First-principles data

[transition-state theory on RPBE with r2SCAN+rVV10's prefactor] a single Sn adatom at an A step (with a square microfacet) of Os(0001) (remark: the same calculation in r2SCAN+rVV10 missed its lab check on barriers; only a scale, as the barrier is under 3 kT): rate constant k(25 °C) per path for descent of the step by hopping = 3.8e+11 s⁻¹, rate constant k(100 °C) per path for descent of the step by hopping = 4.7e+11 s⁻¹, rate constant k(250 °C) per path for descent of the step by hopping = 5.9e+11 s⁻¹, rate constant k(400 °C) per path for descent of the step by hopping = 6.8e+11 s⁻¹
[transition-state theory on PBEsol with r2SCAN+rVV10's prefactor] a single Ti adatom at a close-packed step of Ir(100) (remark: the same calculation in r2SCAN+rVV10 missed its lab check on barriers): rate constant k(25 °C) per path for descent of the step by hopping = 1.7e-14 s⁻¹, rate constant k(100 °C) per path for descent of the step by hopping = 3.3e-09 s⁻¹, rate constant k(250 °C) per path for descent of the step by hopping = 0.0035 s⁻¹, rate constant k(400 °C) per path for descent of the step by hopping = 7.6 s⁻¹